* Ag$_{7}$In$_{3}$ (100) [C2/m, monoclinic], 14.6 Å thin film: WC (remark: doubtful) D(E) averaged from about 0.2 eV below to about 0.2 eV above E$_{F}$ 0.352 states/eV per atom
* Sc$_{2}$PdAg (110) [P4/mmm, tetragonal], 11.7 Å thin film: DFT-PBEsol (remark: doubtful: the k-mesh, or the interpolation on it, may be too coarse) D(E) averaged from about 0.2 eV below to about 0.2 eV above E$_{F}$ 0.832 states/eV per atom
* Mg$_{2}$ZrRh [I4/mmm, tetragonal]: DFT-HSE06 D(E) averaged from about 0.2 eV below to about 0.2 eV above E$_{F}$ 0.418 states/eV per atom
* Zr$_{2}$Rh$_{2}$Ag (100) [P4/mbm, tetragonal], 3.7 Å thin film: SCAN+rVV10 (remark: doubtful) D(E) averaged from about 0.2 eV below to about 0.2 eV above E$_{F}$ 0.693 states/eV per atom
* Rb2CoF4 [I4/mmm], (001) surface, 20.5 Å film: BLYP D(E) averaged from about 0.2 eV below to about 0.2 eV above E$_{F}$ 0.798 states/eV per atom, electron spin polarization in an energy window around E$_{F}$ -100 %, largest atomic spin magnetic moment 2.640 μ_B
* LaRh2Si2N [I4/mmm], (100) surface, 8.0 Å film: HSE12s D(E) averaged from about 0.2 eV below to about 0.2 eV above E$_{F}$ 0.315 states/eV per atom
* TiPt$_{7}$ (100) [I4/mmm, tetragonal], 5.8 Å thin film: DFT-HSE06 D(E) averaged from about 0.2 eV below to about 0.2 eV above E$_{F}$ 0.666 states/eV per atom
* MgGa (11-20) [P-6m2, hexagonal], 4.7 Å thin film: vdW-DF2 D(E) averaged from about 0.2 eV below to about 0.2 eV above E$_{F}$ 0.381 states/eV per atom
* V$_{3}$WRu$_{2}$, film, in (010) orientation,, ~13 Å slab cut parallel to {110} of the cubic parent structure, with Co occupying the outermost Ru sites: DFT-PBEsol D(E) averaged from about 0.2 eV below to about 0.2 eV above E$_{F}$ 0.754 states/eV per atom
* CuAlGe [F-43m, cubic]: TM D(E) averaged from about 0.2 eV below to about 0.2 eV above E$_{F}$ 0.264 states/eV per atom, mean Fermi velocity ⟨v$_{F}$⟩ 9.594 10⁵ m/s
* NiCo$_{2}$Ge$_{2}$ (11-20) [P-6m2, hexagonal], 5.8 Å thin film: DFT-r2SCAN (remark: not the ground state) D(E) averaged from about 0.2 eV below to about 0.2 eV above E$_{F}$ 0.701 states/eV per atom, electron spin polarization in an energy window around E$_{F}$ -30.49 %, largest atomic spin magnetic moment 1.515 μ_B
* Ag2Cl6Rh [R-3, No. 148]: BEEF-vdW D(E) averaged from about 0.2 eV below to about 0.2 eV above E$_{F}$ 1.171 states/eV per atom
* ZrTi4Ir [C2/m]: HSE03 D(E) averaged from about 0.2 eV below to about 0.2 eV above E$_{F}$ 0.701 states/eV per atom
* Co$_{2}$PtNi$_{2}$Al$_{5}$ (110) [P4/mmm, tetragonal], 4.0 Å thin film: r2SCAN+rVV10 D(E) averaged from about 0.2 eV below to about 0.2 eV above E$_{F}$ 0.790 states/eV per atom
* Y3RhPd2InSn2 [Amm2], (110) surface, 3.6 Å film: DFT-PBEsol (remark: doubtful) D(E) averaged from about 0.2 eV below to about 0.2 eV above E$_{F}$ 0.756 states/eV per atom
* YNi$_{2}$SiP (100) [I4mm, tetragonal], 3.9 Å thin film: vdW-DF-cx D(E) averaged from about 0.2 eV below to about 0.2 eV above E$_{F}$ 0.507 states/eV per atom
* HfTi$_{3}$C$_{2}$As$_{2}$ (11-20) [P3m1, trigonal], 4.8 Å thin film: DFT-r2SCAN D(E) averaged from about 0.2 eV below to about 0.2 eV above E$_{F}$ 0.398 states/eV per atom
* La$_{3}$FeAu (010) [C2/m, monoclinic], 7.7 Å thin film: DFT-PBEsol D(E) averaged from about 0.2 eV below to about 0.2 eV above E$_{F}$ 1.065 states/eV per atom, largest atomic spin magnetic moment 0.000 μ_B
* TaPd$_{2}$ (001) [I4/mmm, tetragonal], 16.7 Å thin film: DFT-PBEsol D(E) averaged from about 0.2 eV below to about 0.2 eV above E$_{F}$ 0.633 states/eV per atom
* Pt$_{4}$Ag (10-11) [R-3m, rhombohedral], 9.5 Å thin film: r2SCAN+D3(BJ)-ATM D(E) averaged from about 0.2 eV below to about 0.2 eV above E$_{F}$ 1.264 states/eV per atom
* Pd$_{2}$AsSe (001) [P2$_{1}$/c, monoclinic], 14.2 Å thin film: r2SCAN+rVV10 D(E) averaged from about 0.2 eV below to about 0.2 eV above E$_{F}$ 0.473 states/eV per atom
* L21 YCu$_{2}$In (110), 4.6 Å thin film: DFT-HSE06 (remark: doubtful) D(E) averaged from about 0.2 eV below to about 0.2 eV above E$_{F}$ 0.418 states/eV per atom
* Mg$_{3}$Zn$_{2}$Sn (110) [P4/mmm, tetragonal], 11.7 Å thin film: PBEsol+D3(BJ) D(E) averaged from about 0.2 eV below to about 0.2 eV above E$_{F}$ 0.385 states/eV per atom
* LaNiCuAl2 [P4/nmm]: DFT-PBEsol D(E) averaged from about 0.2 eV below to about 0.2 eV above E$_{F}$ 0.870 states/eV per atom